Calculated properties

LuSc2AlN4 [I-4m2] was studied in r²SCAN, where its direction-averaged hole mass m$_h$ (harmonic mean) equals 0.334 m_0. Within GGA-PBEsol, Rb$_4$TiPtH$_{12}$ [P-3m1, trigonal] is found to have a direction-averaged hole mass m$_h$ (harmonic mean) of 0.868 m_0. Within LDA, SbNi$_2$AlO$_6$ [R3, rhombohedral] (remark: doubtful) is found to have a direction-averaged hole mass m$_h$ (harmonic mean) of 5.324 m_0. Within GGA-PBEsol, Sc$_2$AlN$_3$ [Immm, orthorhombic] (+1.5% biaxial strain in the (001) plane) is found to have a direction-averaged hole mass m$_h$ (harmonic mean) of 0.429 m_0, an elastic strain energy of 6.928 meV atom⁻¹ and an average in-plane normal stress (+ tensile, − compressive) of 7.240 GPa.